First-principles data

Task: estimate the r2SCAN meta-GGA result for AgInAt4 (I-4, tetragonal).
Answer: formation energy -0.7 eV/atom

Q: What does DFT (PBEsol) give for In2B3As2Sb3 (Imm2, orthorhombic)?
A: The formation energy is 0.3 eV/atom.

Task: estimate the HSE06 hybrid DFT result for Zr2C (P-3m1, trigonal).
Answer: formation energy -0.7 eV/atom

Q: What does r²SCAN+rVV10 give for Sr3Sc4O9 (R-3)?
A: The formation energy is -3.6 eV/atom.